Computed values

1. monoclinic HfO₂ (space group P2₁/c), rhodium interstitial, total magnetic moment 1 μB for q = 0 and 0 μB for q = -1: r2SCAN (remark: one charge is never the lowest (negative U); one vibration describes it poorly; such barriers missed their lab check, and real ones can be far lower) classical electron capture barrier at charge 0 from the configuration coordinate diagram 0.02 eV, Marcus barrier height for electron trapping at the defect with charge 0 0.00 eV